First-principles data

[DFT (r2SCAN)] PdAsSe (space group P213): mass per unit volume = 7.46 g/cm3, ΔE vs. competing phases = -48 meV atom⁻¹, cohesive energy Ec = 3.55 eV atom⁻¹, DOS at EF = 0.52 per eV per atom [measured: PdAsSe (kalungaite, Pa-3): density 7.59 g/cm³ (calculated from X-ray cell, natural mineral)]
[DFT (r2SCAN)] Ta3SnC (space group Cmcm), (0 0 1) facet: surface energy γ = 2.11 J/m2
[r2SCAN+rVV10] Cu2TcCl6 (space group R-3): E_exf = 18.4 meV/Å^2, exfoliation energy per unit area without the van der Waals term = 5.16 meV/Å^2
[DFT (r2SCAN)] Pd32C (space group P-43m), no spin: heat of formation = 0.04 eV atom⁻¹
[HSE06 with spin-orbit coupling] LaZnSbO (space group P4/nmm): HSE06 separation of the Weyl nodes closest to the Fermi level = 0.00 Å⁻¹, log10 conduction-band electron density (cm⁻³, HSE06, T = 300 K) = 16.0
[r2SCAN+rVV10] UPt8 (space group I4/mmm): heat of formation = -0.43 eV atom⁻¹
[DFT (r2SCAN)] Bi3Cd5O12 (space group P-62m): shear modulus G = 42 GPa, tensile modulus = 114 GPa
[G0W0@r2SCAN] CaZrN2 (space group R-3m): calculated G₀W₀ quasiparticle band gap = 1.49 eV
[r2SCAN+rVV10] strontium aluminate (space group P21), neutral aluminum-site vacancy (V_{Al}), Al-rich: formation energy = 12.47 eV
[RPBE] TiNbB4 (space group P6/mmm), (10-12) facet: nitrogen adsorption energy calculated with the RPBE functional = -0.96 eV
[r2SCAN+rVV10] gamma titanium aluminide: mean atomic volume = 16.0 Å^3/atom
[DFT (r2SCAN)] cubic scandium oxide, (1 1 1) facet: r2SCAN E_ads(H2, molecular) = -0.11 eV